| Compound | System | Functional | Remark | Shortest bond length C-H [Å] | Longest bond length C-H [Å] | Shortest bond length C-Ir (to the surface) [Å] | Longest bond length C-Ir (to the surface) [Å] | Height above the adsorbate-free surface's top heavy atom [Å] |
|---|---|---|---|---|---|---|---|---|
| clean Ir(111) | C atom (in CH3; bonded to 3 H, and to 2 Ir of the surface) of reacted BMe3 (split into C2H6B (on Ir) and CH3 (on Ir)), 0.98 nm⁻² coverage | r2SCAN+rVV10 | other products may be lower | 1.09 | 1.19 | 2.12 | 2.34 | 1.9 |